* hexagonal Tc$_2$GaC in P6$_3$/mmc, #194: DFT (r2SCAN) net magnetic moment μ 0.4 μ_B/atom
* rhombohedral Ag$_2$Se in R$\bar{3}$, #148: DFT (r2SCAN) net magnetic moment μ 0.0 μ_B/atom
* orthorhombic Sn$_3$Br$_2$Cl$_4$ in Amm2, #38: r2SCAN+rVV10 net magnetic moment μ 0.0 μ_B/atom
* orthorhombic ScVFe$_4$Si$_4$ in Pmc2$_1$, #26: DFT (r2SCAN) net magnetic moment μ 0.0 μ_B/atom